Simulation summary

Within HSE06, V_O + N near the interface of a-Al2O3 on bixbyite In2O3(001) (in the bixbyite In2O3 region, d = 7.3 Å from interface 1) (remark: one site in one model; a metastable level; this method missed its lab check) is found to have an ε(+2/+1) relative to the valence band maximum of bixbyite In2O3 of 1.72 eV and an ε(+1/0) relative to the valence band maximum of bixbyite In2O3 of 1.45 eV.